| crystal | case | theory | remark | result |
|---|---|---|---|---|
| gas-phase reaction Ti(MeCp)(OiPr)3 → Ti(MeCp)H(OiPr)2 + Me2CO | - | ωB97M(2)//PBE0-D3(BJ) | not checked against measurements | ΔH^‡(298 K), single step 207.3 kJ mol⁻¹ |
| reaction of WOCl₄ with HI to form WOCl₃I and HCl in the gas phase | - | PW6B95-D3(BJ)//ωB97X-D3(BJ) | the same calculation in ωB97M-V missed its lab check on activation energies | ΔH‡ (298 K, singlet path, vs. separated reactants) 41.2 kJ mol⁻¹ |
| gas-phase reaction P(OiPr)3 + NH3 → P(NH2)(OiPr)2 + iPrOH | - | ωB97M-V//PBE0-D3(BJ) | not checked against measurements; the barrier from the reactants' complex may be much higher | one-step enthalpic barrier at 298 K, measured from the isolated reactants 209.6 kJ mol⁻¹; single-step activation free energy from separated reactants at 298 K and 1 bar 259 kJ mol⁻¹; single-step activation free energy from separated reactants at 500 K and 1 bar 293 kJ mol⁻¹; single-step activation free energy from separated reactants at 700 K and 1 bar 325 kJ mol⁻¹ |
| SiCl₄ + BH₃ → SiHCl₃ + BH₂Cl (gas-phase ligand exchange) | - | PBE0-D3(BJ)//ωB97X-D3(BJ) | not checked against measurements | ΔH‡ (298 K, singlet path, vs. separated reactants) 36.8 kJ mol⁻¹ |
| gas-phase oxidative addition CuCp + NH3 → CuH(NH2)Cp | - | r2SCAN-D4//ωB97X-D3(BJ) | the same calculation in ωB97M-V missed its lab check on activation energies | enthalpy barrier at 298 K with respect to the free reactants on the triplet potential energy surface 157.5 kJ mol⁻¹ |
| gas-phase oxidative-addition pathway from Rh(CH₂CHCH₂)(CO)₂ + NH₃ to RhH(CH₂CHCH₂)(NH₂)(CO)₂ | - | r2SCAN-D4//ωB97X-D3(BJ) | the same calculation in ωB97M-V missed its lab check on activation energies | ΔH‡ (298 K, singlet path, vs. separated reactants) 145.4 kJ mol⁻¹ |
| gas-phase oxidative-addition pathway from Co(CO)₃ + N₂H₄ to Co(NH₂)₂(CO)₃ | - | r2SCAN-D4//ωB97X-D3(BJ) | the same calculation in ωB97M-V missed its lab check on activation energies | enthalpy barrier at 298 K with respect to the free reactants on the doublet potential energy surface 24.2 kJ mol⁻¹ |
| gas-phase protolysis Rh(Me-amd)(CO)2 + HCl → RhCl(CO)2 + HMe-amd | HMe-amd: N,N'-dimethylacetamidine, Me-amd: N,N'-dimethylacetamidinate | ωB97M-V//ωB97X-D3(BJ) | this method missed its lab check on activation energies; the saddle lies below the separated products | ΔH‡ (298 K, singlet path, vs. separated reactants) -22.8 kJ mol⁻¹ |
| the gas-phase protolysis Si(CH3)3(N(CH3)2) + N2H4 → Si(CH3)3(NHNH2) + HN(CH3)2 | - | ωB97M-V//ωB97X-D3(BJ) | this method missed its lab check on activation energies | ΔH‡ (298 K, singlet path, vs. separated reactants) 122.8 kJ mol⁻¹ |
| reaction of Pt(CH₂CHCH₂)₂ with HCOOH to form Pt(CH₂CHCH₂)(HCOO) and CH₃CHCH₂ in the gas phase | - | PBE0-D3(BJ)//ωB97X-D3(BJ) | the same calculation in ωB97M-V missed its lab check on activation energies; part of the path wasn't followed, so the barrier may be higher | ΔH‡ (298 K, singlet path, vs. separated reactants) 41.8 kJ mol⁻¹ |
| the gas-phase reaction TiCp2Cl2 + H2 → TiCpHCl2 + CpH | - | r2SCAN-D4//PBE0-D3(BJ) | not checked against measurements | one-step enthalpic barrier at 298 K, measured from the isolated reactants 167.0 kJ mol⁻¹ |
| gas-phase reaction GaMe2(NHiPr) → GaMe2(NH2) + propene | - | r2SCAN-D4//PBE0-D3(BJ) | not checked against measurements | ΔH^‡(298 K), single step 281.2 kJ mol⁻¹ |
| the gas-phase reaction SiI3OCH3 → SiHI3 + HCHO | - | PBE0-D3(BJ) | the same calculation in ωB97M-V missed its lab check on main-group barriers | ΔH‡_298 (single step) 310.1 kJ mol⁻¹; transition-state entropy relative to reactants at 298 K and 1 bar, one step -9 J/(mol K) |
| gas-phase reaction SiCl3(CH2CH2CH3) + Si(OH)3(Si(OH)3) → Si(OH)3(SiCl2(CH2CH2CH3)) + SiCl(OH)3 | second reactant: a molecular model of an oxygen vacancy, which is an Si-Si bond; surface modeled: silica | PBE0-D3(BJ)//ωB97X-D3(BJ) | not checked against measurements; another of the model's groups binds in the highest saddle, which may lie too low | ΔH‡ (298 K, singlet path, vs. separated reactants) 192.2 kJ mol⁻¹ |
| the gas-phase reaction Ge(nPr)4 → GeH(nPr)3 + propene | - | r2SCAN-D4//PBE0-D3(BJ) | not checked against measurements | ΔH^‡(298 K), single step 338.3 kJ mol⁻¹ |
| gas-phase reaction MoHF3 → MoF2 + HF | - | r2SCAN-D4//PBE0-D3(BJ) | not checked against measurements; the products need a change of spin | ΔH^‡(298 K), single step 288.2 kJ mol⁻¹ |
| gas-phase silylation reaction Zn(CH₃)₂ + Si₂H₆ → Zn(SiH₃)(CH₃) + SiH₃CH₃ | - | r2SCAN-D4//ωB97X-D3(BJ) | not checked against measurements | ΔH‡ (298 K, singlet path, vs. separated reactants) 130.8 kJ mol⁻¹ |
| gas-phase reaction SiCl3(CH2CH2CH3) + cyclo[OSiH2OSiH2] → SiCl2(CH2CH2CH3)(OSiH2OSiH2Cl) | second reactant: a molecular model of a siloxane ring of two Si; surface modeled: silica | PBE0-D3(BJ)//ωB97X-D3(BJ) | not checked against measurements | ΔH‡ (298 K, singlet path, vs. separated reactants) 29.5 kJ mol⁻¹ |
| gas-phase reaction Mg(EtCp)2 + NH3 → Mg(EtCp)(NH2) + EtCpH | - | r2SCAN-D4//PBE0-D3(BJ) | not checked against measurements; the saddle lies below the separated products; the barrier from the reactants' complex may be much higher | one-step enthalpic barrier at 298 K, measured from the isolated reactants 60.9 kJ mol⁻¹ |
| SiH₂I₂ + BH₃ → SiH₃I + BH₂I (gas-phase ligand exchange) | - | CCSD(T)//ωB97X-D3(BJ) | not checked against measurements; its basis overbinds saddles with such heavy atoms, so the barrier is probably too low | ΔH‡ (298 K, singlet path, vs. separated reactants) 43.5 kJ mol⁻¹ |
| the gas-phase abstraction SiHF3 + H → SiF3 + H2 | - | CCSD(T)//ωB97X-D3(BJ) | the same calculation in ωB97M-V missed its lab check on activation energies | enthalpy barrier at 298 K with respect to the free reactants on the doublet potential energy surface 34.8 kJ mol⁻¹ |
| the gas-phase reaction Hf(OEt)4 + HF → HfF(OEt)3 + EtOH | - | CCSD(T)//PBE0-D3(BJ) | not checked against measurements; the reactants first form a complex; the barrier from the reactants' complex may be much higher | one-step enthalpic barrier at 298 K, measured from the isolated reactants -40.0 kJ mol⁻¹ |
| the gas-phase abstraction RuCl4 + H → RuCl3 + HCl | - | r2SCAN-D4//ωB97X-D3(BJ) | the same calculation in ωB97M-V missed its lab check on activation energies; a ground state's spin is unsure; a far lower saddle may exist | enthalpy barrier at 298 K with respect to the free reactants on the doublet potential energy surface -145.2 kJ mol⁻¹ |
| gas-phase reaction MoO2Br2 + Si(CH3)(OSiH3)3 → MoO(OSi(OSiH3)3)(CH3)Br2 | second reactant: a molecular model of a methyl; surface modeled: a low-k organosilicate | ωB97M-V//ωB97X-D3(BJ) (ωB97X-V for some structures) | not checked against measurements; another of the model's groups binds in the highest saddle, which may lie too low | ΔH‡ (298 K, singlet path, vs. separated reactants) 129.8 kJ mol⁻¹ |
| gas-phase reaction Ge2H6 + HF → GeH2(GeH3)F + H2 | - | r2SCAN-D4//PBE0-D3(BJ) | not checked against measurements; the barrier from the reactants' complex may be much higher | one-step enthalpic barrier at 298 K, measured from the isolated reactants 138.8 kJ mol⁻¹ |
| gas-phase reaction Se(NMe2)2 → SeH(NMe2) + MeN=CH2 | - | CCSD(T)//PBE0-D3(BJ) | not checked against measurements | ΔH^‡(298 K), single step 191.4 kJ mol⁻¹ |
| gas-phase reaction PH2(iBu) → PH3 + Me2C=CH2 | - | CCSD(T)//PBE0-D3(BJ) | not checked against measurements | ΔH^‡(298 K), single step 283.9 kJ mol⁻¹ |
| the gas-phase reaction Si(NMe2)3(OiPr) → Si(NMe2)3(OH) + propene | - | ωB97M-V//PBE0-D3(BJ) | not checked against measurements | ΔH^‡(298 K), single step 258.2 kJ mol⁻¹; Gibbs free energy of activation at 298 K and 1 bar (one step) 256 kJ mol⁻¹; Gibbs free energy of activation at 500 K and 1 bar (one step) 255 kJ mol⁻¹; Gibbs free energy of activation at 700 K and 1 bar (one step) 253 kJ mol⁻¹ |
| gas-phase reaction MoO2Br2 + cyclo[OSiH2OSiH2] → MoO2(OSiH2OSiH2Br)Br | second reactant: a molecular model of a siloxane ring of two Si; surface modeled: silica | PBE0-D3(BJ)//ωB97X-D3(BJ) | not checked against measurements | ΔH‡ (298 K, singlet path, vs. separated reactants) -8.0 kJ mol⁻¹ |
| the gas-phase protolysis TiF4 + HCOOH → Ti(HCOO)F3 + HF | - | PW6B95-D3(BJ)//ωB97X-D3(BJ) | the same calculation in ωB97M-V missed its lab check on activation energies; the saddle lies below the separated products | ΔH‡ (298 K, singlet path, vs. separated reactants) 26.9 kJ mol⁻¹ |
| reaction of SiH(CH₃)₃ with HI to form SiI(CH₃)₃ and H₂ in the gas phase | - | PBE0-D3(BJ)//ωB97X-D3(BJ) | the same calculation in ωB97M-V missed its lab check on activation energies | ΔH‡ (298 K, singlet path, vs. separated reactants) 102.6 kJ mol⁻¹ |
| the gas-phase oxidative addition Rh(CH2CHCH2)(CO)2 + Si2H6 → Rh(CH2CHCH2)(SiH3)2(CO)2 | - | r2SCAN-D4//ωB97X-D3(BJ) | the same calculation in ωB97M-V missed its lab check on activation energies | ΔH‡ (298 K, singlet path, vs. separated reactants) 25.8 kJ mol⁻¹ |